[r2SCAN meta-GGA] GeHf₃O₁₂Sr₄ in P-1: E_form = -3.3 eV/atom
[r2SCANh] Cu₁₈O₃₆Sc₁₇Ti in P-3m1: E_form = -2.6 eV/atom
[r2SCAN meta-GGA] FeSb₂ (iron diantimonide) in Pnnm: E_form = 0.1 eV/atom [experiment: formation enthalpy = -15.1 kJ/mol (298 K)]
[r2SCAN meta-GGA] C₂Ti₂V in R-3m: E_form = -0.7 eV/atom